Computed values

With optPBE-vdW, we obtain for tetragonal BaCa2Mg(110) surface in P4mm, no. 99 (film 11.6 angstroms in thickness) (remark: doubtful: it includes the strain energy of another functional's geometry) a surface energy of 0.48 J/m². With hybrid DFT (HSE06), we obtain for hexagonal AuSiY(11-20) surface in P-6m2, no. 187 (film 6.4 angstroms in thickness) (remark: doubtful: it includes the strain energy of another functional's geometry) a surface energy of 1.51 J/m². With DFT (r2SCAN), we obtain for hexagonal SSeTlY(11-20) surface in P6_3mc, no. 186 (film 4.0 angstroms in thickness) a surface energy of 0.50 J/m². With hybrid DFT (HSE06), we obtain for tetragonal Nb3Ni2(110) surface in I4/mmm, no. 139 (film 9.0 angstroms in thickness) (remark: doubtful: it includes the strain energy of another functional's geometry) a surface energy of 2.24 J/m². With vdW-DF, we obtain for the (11-20) surface of RhCoCu2Al6 in P3m1 (8.1 Å film) (remark: doubtful: it includes the strain energy of another functional's geometry) a surface energy of 1.39 J/m². Calculations on trirutile O6V2W(100) surface (film 4.6 angstroms in thickness) with DFT (r2SCAN) yield a surface energy of 1.15 J/m². With hybrid DFT (HSE06), we obtain for hexagonal AuSbYb(10-10) surface in P6_3mc, no. 186 (film 16.1 angstroms in thickness) (remark: doubtful: it includes the strain energy of another functional's geometry) a surface energy of 0.90 J/m². With DFT (r2SCAN), we obtain for orthorhombic FeNTi3(110) surface in Cmcm, no. 63 (film 8.6 angstroms in thickness) a surface energy of 2.47 J/m².